Calculated properties

Si(nPr)Cl3 adsorbed on Si(100)-(2×1), with one H on each dimer atom, coverage 0.85 per nm², intact by rev-vdW-DF2//r2SCAN+rVV10 (remark: not checked against measurements) => adsorption energy, negative when adsorption is favourable -0.41 eV